Computed values

## CuAl6 [Fmmm]
r²SCAN results
density of states within about 0.4 eV of the Fermi level: 0.324 states/eV per atom